Computed values

Calculations on orthorhombic SnY2La (Cmcm) with r²SCAN yield a slope of ln(magnetic moment) vs. ln(volume) of 1.39 and a bulk modulus under hydrostatic loading of 48.5 GPa.
Calculations on tetragonal Fe2LaGeSi (I4mm) with r²SCAN yield a slope of ln(magnetic moment) vs. ln(volume) of 0.69 and a bulk modulus under hydrostatic loading of 103 GPa.